First-principles data

r2SCAN meta-GGA predicts that hexagonal Hf₄Ta₂ReC₃N₂ in P6₃/mmc, hexagonal has a ΔHf of -1.13 eV/atom.
r2SCAN meta-GGA gives orthorhombic Rh₄SnV₃O₁₆ in Pmm2, orthorhombic a mass density of 6.24 g/cc, an energy relative to competing phases of 49 meV/atom, an E_coh of 5.22 eV/atom and a DOS at the Fermi level of 0.03 per eV per atom.
r²SCAN+rVV10 predicts that CoMo3Te4 in P-1 has a bulk modulus B of 50 GPa.
r2SCAN meta-GGA predicts that ScGaHfO5 in I4/mmm has a net spin moment of 0.00 μ_B/atom.
r²SCAN+rVV10 gives triclinic BiMoO₃ in P1̄, triclinic an average volume per atom of 14.9 Å³ per atom.
r²SCAN+U gives triclinic RbLiFe₂O₄ in P1, triclinic an average volume per atom of 15.0 Å³ per atom.
r2SCAN meta-GGA gives tetragonal Hf₂CuSi₃ in P4̄m2, tetragonal a net spin moment of 0.00 μ_B/atom.
r²SCAN+rVV10 gives monoclinic Cu₂P₂O₇ in C2/c, monoclinic a maximum local magnetic moment of 0.72 Bohr magnetons, a magnetization of 0.00 T and an energetic preference for ferromagnetism over the lowest-lying alternative ordering of -14 meV per magnetic atom.
r²SCAN+U predicts that tetragonal BaPbCr₂O₅ in P4/nmm, tetragonal has a computed band gap of 0.69 eV.
r²SCAN+U gives orthorhombic MgVO₃ in Cmcm, orthorhombic a computed band gap of 2.53 eV.
r2SCAN meta-GGA predicts that cubic KTl₂ScF₆ in Fm3̄m, cubic has a net spin moment of 0.00 μ_B/atom.
HSE06 hybrid DFT gives NaAl(CO3)2 in R-3 an energy required to liberate one CO₂ molecule of 0.63 eV per molecule.